{"compound": "monoclinic RuNi", "space_group": "C2/m, monoclinic", "system": "(100) facet, slab thickness = 12.5 Å", "method": "LDA", "⟨d_NN⟩ [Å]": 2.503, "extent of the slab's atomic coordinates along the surface normal [Å]": 10.42, "shortest interatomic distance [Å]": 2.499}
{"compound": "hexagonal MnNiGe", "system": "(11-20) facet, slab thickness = 6.1 Å", "method": "PBE", "⟨d_NN⟩ [Å]": 2.466, "extent of the slab's atomic coordinates along the surface normal [Å]": 4.408, "shortest interatomic distance [Å]": 2.357}
{"compound": "Nb2WMo2", "space_group": "Fmm2", "system": "(010) surface, 4.6 Å film", "method": "PBE", "⟨d_NN⟩ [Å]": 2.610, "extent of the slab's atomic coordinates along the surface normal [Å]": 2.370, "shortest interatomic distance [Å]": 2.477}
{"compound": "cementite-type Pd3P", "system": "(010) facet, slab thickness = 7.4 Å", "method": "PBEsol", "⟨d_NN⟩ [Å]": 2.282, "extent of the slab's atomic coordinates along the surface normal [Å]": 5.984, "shortest interatomic distance [Å]": 2.268}